{"compound": "PbBrF", "space_group": "Pnma", "method": "revTPSS", "ρ [g/cm^3]": 7.24}
{"compound": "(001) SrLaNiO4 surface", "space_group": "I4mm, #107", "method": "r2SCAN", "surface formation energy [J/m²]": 0.90}
{"compound": "SrY2H4O2", "space_group": "I4/mmm, #139", "method": "r2SCAN", "remark": "or more", "largest principal value of the conduction-band effective mass tensor [m_e]": 50}
{"compound": "RbHfNOF6", "space_group": "P3m1, #156", "method": "r2SCAN+rVV10", "net magnetic moment μ [μ_B/atom]": 0.00}
{"compound": "CuAu-ordered In0.5Ga0.5P", "space_group": "P-4m2, #115", "method": "HSE06", "net magnetic moment μ [μ_B/atom]": 0.00}
{"compound": "MgMoO4 (magnesium molybdate)", "space_group": "C2/m, #12", "method": "DD-r2SCANH with spin-orbit coupling", "energy by which the lowest direct gap exceeds the band gap with the DD-r2SCANH functional [eV]": 0.00}
{"compound": "Li5Lu3HfPt12Be49Zn2", "space_group": "Pmm2, #25", "method": "r2SCAN", "atomic volume [Å³/atom]": 10.2}
{"compound": "W2IrB6", "space_group": "Cmcm, #63", "system": "double counting: fixed, kelvin: 600, wavelength: 633", "method": "r2SCAN+DMFT at 600 K with a fixed double counting", "paramagnetic gap from the DMFT optics calculation [eV]": 0.0, "R(633 nm) from DMFT [%]": 45, "DMFT absorption coefficient at 633 nm [per μm]": 46.6, "DMFT optical conductivity integrated up to 0.5 eV, normalized to the band-structure value [%]": 95, "α_sol (flat metal surface, DMFT) [%]": 52, "daylight transmittance of a 10 nm film of the metal from dynamical mean-field theory [%]": 25}
{"compound": "TaBeB", "space_group": "C2/m", "system": "(112) surface", "method": "r2SCAN", "surface formation energy [J/m²]": 3.37}
{"compound": "Cu3Au3Ta2Se8", "space_group": "R3m, #160", "method": "AMSET without the carriers' screening of phonons (r2SCAN's bands fitted to HSE06's, with spin-orbit coupling)", "fraction of hole scattering due to polar phonons in the pure crystal at 600 K [%]": 85, "thermoelectric power factor (PF) anisotropy ratio, best/worst axis, with hole doping optimized for the best axis (AMSET, T = 600 K)": 6.0, "AMSET best-axis power factor S²σ at optimal hole doping at 600 K [μW/(cm K²)]": 10.6, "σ (p = 10¹⁹ cm⁻³, 600 K, AMSET) [S/cm]": 5, "hole drift mobility μ computed using AMSET at a carrier density of 10¹⁹ cm⁻³ and 600 K [cm² V⁻¹ s⁻¹]": 3}
{"compound": "Hf4C3F2", "space_group": "P-3m1, #164", "method": "r2SCAN", "ρ [g/cm^3]": 10.96, "atomization energy per atom [eV/atom]": 7.38, "electronic density of states at the Fermi level N(EF) [per eV per atom]": 0.148}
{"compound": "PbBiFeHfO6", "space_group": "R3, #146", "method": "r2SCAN+U", "calculated bandgap energy [eV]": 2.61}
{"compound": "Zn4MnO5", "space_group": "I-4", "system": "temperature: 300", "method": "r2SCAN+U", "r2SCAN+U BTE 4ph share of heat-carrying phonon scattering at T = 300 K [%]": 14.9, "MFP above which phonons contribute half of κL at 300 K from the Boltzmann transport equation with r²SCAN+U [nm]": 137.7, "gain in phonon thermal conductivity at 300 K with a single isotope per element (r2SCAN with a Hubbard U) [%]": 6.8}
{"compound": "K2Ti2O5 (potassium dititanate)", "space_group": "C2/m, #12", "method": "r2SCAN", "bulk modulus B0 [GPa]": 69}
{"compound": "NiMn(BO3)2", "space_group": "R-3, #148", "method": "r2SCAN+U", "bulk modulus B0 [GPa]": 184}
{"compound": "CuPd3O4", "space_group": "Cmmm, #65", "system": "temperature: 300", "method": "Boltzmann equation in PET-MAD, on a structure that the potential relaxed and DFT didn't", "fractional contribution of the wave-like channel to κph at T = 300 K from the BTE using a machine-learning potential (MLP) [%]": 0.38, "Γ_4ph/Γ_total of heat-carrying modes (300 K, BTE, ML potential) [%]": 8.8, "phonon mean-free-path at a normalised accumulated thermal conductivity of 0.5 at 300 K (Peierls–Boltzmann equation, ML interatomic potential) [nm]": 113.2, "κ_lat (a axis, 300 K, MLIP-BTE) [W/(m·K)]": 35.73, "κ_lat along the b axis at 300 K from the phonon Boltzmann equation with a machine-learned potential [W/(m·K)]": 53.49, "phonon thermal conductivity along the c axis at 300 K from the BTE with an ML potential [W/(m·K)]": 45.47}
{"compound": "ordered Fe3Ge0.5Si0.5", "space_group": "P4/mmm, #123", "method": "r2SCAN+DMFT at 600 K with a fixed double counting, paramagnetic, with an assumed rate for phonons", "DMFT resistivity at 600 K [μΩ-cm]": 151, "thermoelectric power calculated within DMFT at 600 K [μV/K]": -17}
{"compound": "MoON", "space_group": "Pmmn, #59", "method": "r2SCAN, from the Fermi surface", "directionally averaged Drude plasma energy [eV]": 4.24}
{"compound": "InGeS", "space_group": "P-3m1, #164", "method": "DD-r2SCANH with spin-orbit coupling", "energy by which the lowest direct gap exceeds the band gap with the DD-r2SCANH functional [eV]": 0.00}
{"compound": "ZrW2N4", "space_group": "Cc, #9", "system": "temperature: 300", "method": "r2SCAN", "maximum directional lattice thermal conductivity at 300 K from the Boltzmann transport equation with r2SCAN [W/(m·K)]": 34.63, "lattice contribution to the thermal conductivity at 300 K (directional average, single isotope per element, r2SCAN + BTE) [W/(m·K)]": 27.68, "r2SCAN BTE 4ph share of heat-carrying phonon scattering at T = 300 K [%]": 3.6, "κ-weighted median phonon MFP (r2SCAN, BTE, 300 K) [nm]": 82.7, "lattice contribution to the thermal conductivity along a at 300 K (Boltzmann transport, r2SCAN functional) [W/(m·K)]": 16.87, "b-axis lattice thermal conductivity at 300 K from the Boltzmann transport equation with r2SCAN [W/(m·K)]": 27.89}
{"compound": "Re2AgB3", "space_group": "P-3m1", "system": "no spin", "method": "r2SCAN+rVV10", "calculated bandgap energy [eV]": 0.00}
{"compound": "SrAlSiN3", "space_group": "Cc, #9", "method": "HSE06", "calculated lowest direct bandgap [eV]": 4.74, "calculated band gap including spin-orbit coupling [eV]": 4.59}
{"compound": "Cu7AuAl16", "space_group": "Fm-3m, #225", "method": "r2SCAN", "electrical resistivity at 300 K [μΩ-cm]": 6.1}
{"compound": "Y2W3O12", "space_group": "C2/c", "method": "r2SCAN0, of the electrons alone, at long wavelengths", "refractive index": 1.715, "birefringence δ": 0.039}